Calculated properties

We ran optB86b-vdW on C11H12FAtN4O3 [P1] and found that its harmonic average of the effective mass of holes over crystal directions is 2.464 mₑ.

When Zr₁₀CrW [#2] (+1.6% biaxial strain in the (001) plane) is calculated with SOGGA, the computed band gap E_g is 0.00 eV.

When KLiZnO2 [C2/m] (+2.4% uniaxial strain along [001]) is calculated with GGA-PBEsol, the atomic volume is 12.8 Å³ per atom.

When C₅H₁₀CdN₄O₄S₂ [#19] (at 2 GPa) is calculated with r2SCAN+D4, the atomic volume is 10.0 Å³ per atom.